## triclinic Sm2Mo4O15 [No. 2]
r2SCAN shifted to the HSE06 gap results
remark: 4f levels left out
energy at which direct absorption first reaches 1 per micrometre: 3.89 eV
computed onset–gap separation (E_onset − E_gap): 0.04 eV
energy at which direct absorption first reaches 10 per micrometre: 4.83 eV
absorption coefficient at 589 nm from direct transitions: 0.00 per μm
maximum theoretical PV efficiency for a 0.5-micrometer-thick absorber (direct absorption only): 0.1 %

## monoclinic C14H16N6O2 [No. 9]
r2SCAN+rVV10 shifted to the HSE06 gap results
energy at which direct absorption first reaches 1 per micrometre: 3.58 eV
computed onset–gap separation (E_onset − E_gap): 0.01 eV
energy at which direct absorption first reaches 10 per micrometre: 3.65 eV
absorption coefficient at 589 nm from direct transitions: 0.00 per μm
maximum theoretical PV efficiency for a 0.5-micrometer-thick absorber (direct absorption only): 0.9 %

## monoclinic Cu2CoF6 [No. 9]
r2SCAN+U shifted to the HSE06 gap results
energy at which direct absorption first reaches 1 per micrometre: 3.22 eV
computed onset–gap separation (E_onset − E_gap): 0.04 eV
energy at which direct absorption first reaches 10 per micrometre: 3.39 eV
absorption coefficient at 589 nm from direct transitions: 0.00 per μm
maximum theoretical PV efficiency for a 0.5-micrometer-thick absorber (direct absorption only): 2.6 %

## tetragonal Rb2FeF5 [No. 123]
r2SCAN+U shifted to the HSE06 gap results
energy at which direct absorption first reaches 1 per micrometre: 5.80 eV
computed onset–gap separation (E_onset − E_gap): 0.92 eV
energy at which direct absorption first reaches 10 per micrometre: 6.42 eV
absorption coefficient at 589 nm from direct transitions: 0.00 per μm
maximum theoretical PV efficiency for a 0.5-micrometer-thick absorber (direct absorption only): 0.0 %

## trigonal AcNpTiO6 [No. 149]
r2SCAN shifted to the HSE06 gap results
energy at which direct absorption first reaches 1 per micrometre: 3.04 eV
computed onset–gap separation (E_onset − E_gap): 0.10 eV
energy at which direct absorption first reaches 10 per micrometre: 3.05 eV
absorption coefficient at 589 nm from direct transitions: 0.00 per μm
maximum theoretical PV efficiency for a 0.5-micrometer-thick absorber (direct absorption only): 3.8 %

## trigonal FeBPO4(OH)2 [No. 154]
r2SCAN+U shifted to the HSE06 gap results
energy at which direct absorption first reaches 1 per micrometre: 4.27 eV
computed onset–gap separation (E_onset − E_gap): 0.25 eV
energy at which direct absorption first reaches 10 per micrometre: 7.60 eV
absorption coefficient at 589 nm from direct transitions: 0.00 per μm
maximum theoretical PV efficiency for a 0.5-micrometer-thick absorber (direct absorption only): 0.0 %

## monoclinic K3ScBr6 [No. 14]
r2SCAN+rVV10 shifted to the HSE06 gap results
energy at which direct absorption first reaches 1 per micrometre: 4.86 eV
computed onset–gap separation (E_onset − E_gap): 0.04 eV
energy at which direct absorption first reaches 10 per micrometre: 4.95 eV
absorption coefficient at 589 nm from direct transitions: 0.00 per μm
maximum theoretical PV efficiency for a 0.5-micrometer-thick absorber (direct absorption only): 0.0 %

## triclinic Mg2CrTa2O8 [No. 2]
r2SCAN+U shifted to the HSE06 gap results
energy at which direct absorption first reaches 1 per micrometre: 2.85 eV
computed onset–gap separation (E_onset − E_gap): 0.04 eV
energy at which direct absorption first reaches 10 per micrometre: 3.52 eV
absorption coefficient at 589 nm from direct transitions: 0.00 per μm
maximum theoretical PV efficiency for a 0.5-micrometer-thick absorber (direct absorption only): 4.7 %

## orthorhombic Li2PbCdF8 [No. 65]
r2SCAN shifted to the HSE06 gap results
energy at which direct absorption first reaches 1 per micrometre: 4.62 eV
computed onset–gap separation (E_onset − E_gap): 0.66 eV
energy at which direct absorption first reaches 10 per micrometre: 5.42 eV
absorption coefficient at 589 nm from direct transitions: 0.00 per μm
maximum theoretical PV efficiency for a 0.5-micrometer-thick absorber (direct absorption only): 0.0 %

## rhombohedral BaPb(BO3)2 [No. 148]
r2SCAN shifted to the HSE06 gap results
energy at which direct absorption first reaches 1 per micrometre: 4.09 eV
computed onset–gap separation (E_onset − E_gap): 0.54 eV
energy at which direct absorption first reaches 10 per micrometre: 4.50 eV
absorption coefficient at 589 nm from direct transitions: 0.00 per μm
maximum theoretical PV efficiency for a 0.5-micrometer-thick absorber (direct absorption only): 0.0 %

## C25H25BrO5 [P1]
r2SCAN+rVV10 shifted to the HSE06 gap results
energy at which direct absorption first reaches 1 per micrometre: 4.19 eV
computed onset–gap separation (E_onset − E_gap): 0.01 eV
energy at which direct absorption first reaches 10 per micrometre: 4.54 eV
absorption coefficient at 589 nm from direct transitions: 0.00 per μm
maximum theoretical PV efficiency for a 0.5-micrometer-thick absorber (direct absorption only): 0.0 %

## beta-selenium dioxide
r2SCAN+rVV10 shifted to the HSE06 gap results
energy at which direct absorption first reaches 1 per micrometre: 5.46 eV
computed onset–gap separation (E_onset − E_gap): 0.27 eV
energy at which direct absorption first reaches 10 per micrometre: 5.56 eV
absorption coefficient at 589 nm from direct transitions: 0.00 per μm
maximum theoretical PV efficiency for a 0.5-micrometer-thick absorber (direct absorption only): 0.0 %

## Nd2O2(CN2) [P-3m1]
r2SCAN shifted to the HSE06 gap results
remark: 4f levels left out
energy at which direct absorption first reaches 1 per micrometre: 5.40 eV
computed onset–gap separation (E_onset − E_gap): 0.43 eV
energy at which direct absorption first reaches 10 per micrometre: 5.79 eV
absorption coefficient at 589 nm from direct transitions: 0.00 per μm
maximum theoretical PV efficiency for a 0.5-micrometer-thick absorber (direct absorption only): 0.0 %

## trigonal Tl3Ni2CoF9 [No. 164]
r2SCAN+U shifted to the HSE06 gap results
energy at which direct absorption first reaches 1 per micrometre: 4.74 eV
computed onset–gap separation (E_onset − E_gap): 0.21 eV
energy at which direct absorption first reaches 10 per micrometre: 4.95 eV
absorption coefficient at 589 nm from direct transitions: 0.00 per μm
maximum theoretical PV efficiency for a 0.5-micrometer-thick absorber (direct absorption only): 0.0 %

## orthorhombic Rb2EuBr4 [No. 55]
r2SCAN+rVV10 shifted to the HSE06 gap results
energy at which direct absorption first reaches 1 per micrometre: 3.58 eV
computed onset–gap separation (E_onset − E_gap): 0.46 eV
energy at which direct absorption first reaches 10 per micrometre: 4.78 eV
absorption coefficient at 589 nm from direct transitions: 0.00 per μm
maximum theoretical PV efficiency for a 0.5-micrometer-thick absorber (direct absorption only): 1.6 %

## orthorhombic K2PO2N [No. 63]
r2SCAN shifted to the HSE06 gap results
energy at which direct absorption first reaches 1 per micrometre: 6.21 eV
computed onset–gap separation (E_onset − E_gap): 1.67 eV
energy at which direct absorption first reaches 10 per micrometre: 6.74 eV
absorption coefficient at 589 nm from direct transitions: 0.00 per μm
maximum theoretical PV efficiency for a 0.5-micrometer-thick absorber (direct absorption only): 0.0 %

## monoclinic K2LiMnO4 [No. 12]
r2SCAN+U shifted to the HSE06 gap results
energy at which direct absorption first reaches 1 per micrometre: 3.66 eV
computed onset–gap separation (E_onset − E_gap): 0.09 eV
energy at which direct absorption first reaches 10 per micrometre: 3.75 eV
absorption coefficient at 589 nm from direct transitions: 0.00 per μm
maximum theoretical PV efficiency for a 0.5-micrometer-thick absorber (direct absorption only): 0.6 %

## orthorhombic SrVO3 [No. 63]
r2SCAN+U shifted to the HSE06 gap results
energy at which direct absorption first reaches 1 per micrometre: 3.81 eV
computed onset–gap separation (E_onset − E_gap): 0.33 eV
energy at which direct absorption first reaches 10 per micrometre: 3.95 eV
absorption coefficient at 589 nm from direct transitions: 0.00 per μm
maximum theoretical PV efficiency for a 0.5-micrometer-thick absorber (direct absorption only): 0.3 %

## monoclinic LiPb2BrCl4 [No. 12]
r2SCAN shifted to the HSE06 gap + spin-orbit coupling results
energy at which direct absorption first reaches 1 per micrometre: 3.37 eV
computed onset–gap separation (E_onset − E_gap): 0.07 eV
energy at which direct absorption first reaches 10 per micrometre: 3.69 eV
absorption coefficient at 589 nm from direct transitions: 0.00 per μm
maximum theoretical PV efficiency for a 0.5-micrometer-thick absorber (direct absorption only): 1.8 %

## GaSnO2Cl [P21/m]
r2SCAN+rVV10 shifted to the HSE06 gap results
energy at which direct absorption first reaches 1 per micrometre: 4.15 eV
computed onset–gap separation (E_onset − E_gap): 0.16 eV
energy at which direct absorption first reaches 10 per micrometre: 4.63 eV
absorption coefficient at 589 nm from direct transitions: 0.00 per μm
maximum theoretical PV efficiency for a 0.5-micrometer-thick absorber (direct absorption only): 0.0 %

## orthorhombic CsNa2I3 [No. 71]
r2SCAN+rVV10 shifted to the HSE06 gap results
energy at which direct absorption first reaches 1 per micrometre: 4.72 eV
computed onset–gap separation (E_onset − E_gap): 0.12 eV
energy at which direct absorption first reaches 10 per micrometre: 5.40 eV
absorption coefficient at 589 nm from direct transitions: 0.00 per μm
maximum theoretical PV efficiency for a 0.5-micrometer-thick absorber (direct absorption only): 0.0 %

## triclinic C7H13ClN2O [No. 2]
r2SCAN+rVV10 shifted to the HSE06 gap results
energy at which direct absorption first reaches 1 per micrometre: 4.37 eV
computed onset–gap separation (E_onset − E_gap): 0.17 eV
energy at which direct absorption first reaches 10 per micrometre: 4.37 eV
absorption coefficient at 589 nm from direct transitions: 0.00 per μm
maximum theoretical PV efficiency for a 0.5-micrometer-thick absorber (direct absorption only): 0.0 %

## triclinic C7H10Al3FNO12P3 [No. 2]
r2SCAN+rVV10 shifted to the HSE06 gap results
energy at which direct absorption first reaches 1 per micrometre: 5.39 eV
computed onset–gap separation (E_onset − E_gap): 0.21 eV
energy at which direct absorption first reaches 10 per micrometre: 5.75 eV
absorption coefficient at 589 nm from direct transitions: 0.00 per μm
maximum theoretical PV efficiency for a 0.5-micrometer-thick absorber (direct absorption only): 0.0 %

## NaNpF4 [I41/amd]
r2SCAN shifted to the HSE06 gap results
energy at which direct absorption first reaches 1 per micrometre: 4.05 eV
computed onset–gap separation (E_onset − E_gap): 0.58 eV
energy at which direct absorption first reaches 10 per micrometre: 4.42 eV
absorption coefficient at 589 nm from direct transitions: 0.00 per μm
maximum theoretical PV efficiency for a 0.5-micrometer-thick absorber (direct absorption only): 0.3 %